When carbon dioxide phase III is calculated with HISS (remark: doubtful: it includes the strain energy of another functional's geometry), the energy difference ΔE with respect to the Pa-3 phase is 8.05 meV atom⁻¹.